free-standing Hf0.5Zr0.5O2 slab (parent phase: tetragonal P42/nmc, orientation: (001), cation layers: 4), indexed with a = 3.6 Å, b = 3.6 Å, c = 5.2 Å, alternating Hf/Zr layers, coverage of 2 H2O per 26 Å² surface cell on each side by LDA on r²SCAN+rVV10 geometries (remark: the same calculation in r2SCAN+rVV10 missed its lab check; the bare film is only metastable; it may have no barrier to the lower form; only metastable) → binding energy per adsorbed H2O relative to the pristine film (negative for favorable binding) -1.774 eV
slab model of the orthorhombic Pca21 HfO2 (011) surface (free-standing, 12 cation layers), c-axis polarization, 1×2 surface periodicity, positive face gaining and negative face losing 1 O²⁻ per 74 Å² by LDA on r²SCAN+rVV10 geometries (remark: not checked against measurements; the bare film is only metastable) → (E − E_bare)/N for N charge pairs placed on the film's surfaces -2.760 eV